Zn-Zr co-doped wurtzite GaN with 16.7% Zn and 16.7% Zr on the cation sites, (0001) thin film under +2% biaxial strain, one quasirandom Ga32Zn8Zr8N48 supercell by HSE06 on r²SCAN+rVV10 geometries (remark: this method missed its lab check) → computed VBM–CBM gap (counting any defect levels) 2.54 eV
anatase-phase TiO2 in which 1 Al and 1 V replace Ti atoms in a cell of 16 formula units, most stable arrangement identified, P1 cell fully relaxed at 0 GPa by DD-PBE0 on r²SCAN+rVV10 geometries (remark: not checked against measurements) → computed VBM–CBM gap 3.13 eV
rutile phase of TiO2, (111) epi layer, fully strained to SnO2, sp. gr. C1c1 by LDA (remark: not checked against measurements) → computed VBM–CBM gap 2.15 eV
polar Pca2₁ Hf0.5Zr0.5O2 containing Gd on 6.25% of cation sites together with compensating O-site vacancies on 1.56% of O sites, εxx = εyy = +1% referred to the polar phase's (001) plane, this phase's own lowest-energy orientation, one SQS realization, Hf15Zr15Gd2O63 by r²SCAN+rVV10 (remark: not checked against measurements; 4f levels left out) → computed VBM–CBM gap (counting any defect levels) 3.80 eV
P42/nmc tetragonal Hf0.5Zr0.5O2 containing 6.25% aluminum and 6.25% tantalum on the metal sites, εxx = εyy = -2% referred to the polar phase's (001) plane, this phase's own lowest-energy orientation, one SQS realization, Hf14Zr14Al2Ta2O64 by PBEsol (remark: not checked against measurements; the tetragonal cell is distorted, and is tetragonal only on average) → computed VBM–CBM gap (counting any defect levels) 3.78 eV
Ti-doped tetragonal ZrO2 (P42/nmc) with 9.38% of the cation sites substituted, σ = 0, single SQS configuration, Zr29Ti3O64 by HSE06 (remark: not checked against measurements) → computed VBM–CBM gap (counting any defect levels) 5.23 eV
layered hexagonal phase of AlN containing zinc at 8.33% and silicon at 8.33% of the cation sites, constrained to stay flat, σ = 0, single SQS configuration, Al40Zn4Si4N48 by LDA (remark: the same calculation in HSE06 missed its lab check) → computed VBM–CBM gap (counting any defect levels) 3.16 eV
La-doped wurtzite ZnO with La on 12.5% of cation sites and charge-compensating vacancies on 6.25% of cation sites, σ = 0, single SQS configuration, Zn39La6O48 by r2SCAN (remark: the same calculation in HSE06 missed its lab check) → computed VBM–CBM gap (counting any defect levels) 1.67 eV
dual cation-doped m-Hf0.5Zr0.5O2 (P21/c) with La on 12.5% and Si on 6.25% of cation sites and charge-compensating vacancies on 3.12% of O sites, σ = 0, single SQS configuration, Hf13Zr13La4Si2O62 by r2SCAN (remark: not checked against measurements) → computed VBM–CBM gap (counting any defect levels) 4.27 eV
tetragonal (P42/nmc) ZrO2 with Ce on 6.25% of the cation sites, clamped to the polar phase's (111) plane at -1% biaxial strain, in its own lowest orientation, one quasi-random Zr30Ce2O64 cell by HSE06 on r²SCAN+rVV10 geometries (remark: not checked against measurements) → computed VBM–CBM gap (counting any defect levels) 4.31 eV
wurtzite BN, 180° domain wall, (21-30) wall plane, IDB*-type boundary kinked every 2½ cells, advancing by displacement of its kinks, biaxially strained by +2% in the plane normal to the polar axis by HSE06 on r²SCAN+rVV10 geometries (remark: not checked against measurements; small changes of the gap are unreliable) → computed VBM–CBM gap (of a single domain, on the supercell's k-mesh) 6.69 eV, computed VBM–CBM gap (with the walls, on the supercell's k-mesh) 6.72 eV, VBM shift relative to a single domain -0.01 eV, conduction band minimum relative to that of a single domain 0.02 eV
180° domain wall on (10-10) in R3c LiNbO3, 180° X wall, εxx = εyy = -2%, z ∥ polar axis by HSE06 on r²SCAN+rVV10 geometries (remark: not checked against measurements) → computed VBM–CBM gap (of a single domain, on the supercell's k-mesh) 5.04 eV, computed VBM–CBM gap (with the walls, on the supercell's k-mesh) 4.25 eV, VBM shift relative to a single domain 0.18 eV, conduction band minimum relative to that of a single domain -0.61 eV
antipolar orthorhombic (Pbca) ZrO2 with Sc on 6.25% of the cation sites and compensating vacancies on 1.56% of the O sites, clamped to the polar phase's (111) plane at -1% biaxial strain, in its own lowest orientation, one quasi-random Zr30Sc2O63 cell by HSE06 on r²SCAN+rVV10 geometries (remark: not checked against measurements) → computed VBM–CBM gap (counting any defect levels) 4.94 eV
180° domain wall on the (010) plane of Pca2_1 Hf0.5Zr0.5O2, with the tetragonal pattern kept and the polar layers in register, cations ordered in planes that alternate along c, at -1% biaxial strain across the polar axis by HSE06 on r²SCAN+rVV10 geometries (remark: not checked against measurements) → computed VBM–CBM gap (of a single domain, on the supercell's k-mesh) 5.64 eV, computed VBM–CBM gap (with the walls, on the supercell's k-mesh) 5.55 eV, VBM shift relative to a single domain 0.12 eV, conduction band minimum relative to that of a single domain 0.02 eV
wz-AlN with Sc on 33.3% of all cation sites, ordered into alternate cation layers along c, Al32Sc16N48 cell relaxed to zero stress, P reversal in 48 f.u., lowest-energy path obtained with no constraints imposed by HSE06 on r²SCAN+rVV10 geometries → computed VBM–CBM gap (at the transition state) 4.04 eV
ZrO2 in the polar orthorhombic Pca2_1 structure with La replacing 6.25% and Si replacing 3.12% of the cations, charge-balanced by vacancies on 1.56% of the O sites, σ = 0, single SQS configuration, Zr29La2SiO63 by r2SCAN (remark: not checked against measurements) → computed VBM–CBM gap (counting any defect levels) 4.12 eV
wurtzite ZnO with Mg on 25% of the cation sites, with the dopants filling whole columns along c, stress-free, Zn36Mg12O48 cell by HSE06 (remark: this method missed its lab check) → computed VBM–CBM gap (counting any defect levels) 3.08 eV
parallel bilayer of PtS2 on H-MoTe2 in AbA CaB stacking, bottom-up stacking notation, uppercase anions, strained into a commensurate 1×1 cell by HSE06 on r²SCAN+rVV10 geometries (remark: not checked against measurements) → computed VBM–CBM gap 0.96 eV
ZrO2 in the polar orthorhombic Pca2_1 structure with Gd replacing 6.25% and Ce replacing 3.12% of the cations, charge-balanced by vacancies on 1.56% of the O sites, zero stress, one Zr29Gd2CeO63 SQS supercell, coherent switching, oxygen moving across the cation planes, Pbcm pathway by HSE06 on r²SCAN+rVV10 geometries (remark: 4f levels left out) → computed VBM–CBM gap (at the transition state) 3.52 eV
polar orthorhombic (Pca21) ZrO2 with C on 6.25% of the cation sites, stress-free, one quasi-random Zr30C2O64 cell, uniform polarization reversal through the tetragonal structure by HSE06 on r²SCAN+rVV10 geometries (remark: the tetragonal structure is distorted) → computed VBM–CBM gap (at the transition state) 5.49 eV
Hf0.5Zr0.5O2 with the tetragonal P42/nmc structure, εxx = εyy = -3% referred to the polar phase's (011) plane, this phase's own lowest-energy orientation, one SQS realization, Hf16Zr16O64 by HSE06 on r²SCAN+rVV10 geometries (remark: not checked against measurements; the tetragonal cell is distorted, and is tetragonal only on average) → computed VBM–CBM gap 5.89 eV
wurtzite Ga0.75Sc0.25N with B on 2.08% of the cation sites, stress-free, one quasi-random Ga35Sc12BN48 cell by HSE06 (remark: this method missed its lab check) → computed VBM–CBM gap (counting any defect levels) 3.65 eV
polar orthorhombic (Pca21) Hf0.5Zr0.5O2 with La on 6.25% of the cation sites and P on 6.25% of the cation sites, stress-free, one quasi-random Hf14Zr14La2P2O64 cell by r²SCAN+rVV10 (remark: not checked against measurements; the polar phase is strongly distorted; a more distorted form of the stress-free polar phase is lower) → computed VBM–CBM gap (counting any defect levels) 4.17 eV
non-polar orthorhombic (Pbcn) HfO2 with Ce on 12.5% of the cation sites, with the dopants filling adjacent cation planes in turn, normal to the polar phase's c axis, stress-free, Hf28Ce4O64 cell by HSE06 on r²SCAN+rVV10 geometries (remark: not checked against measurements) → computed VBM–CBM gap (counting any defect levels) 4.08 eV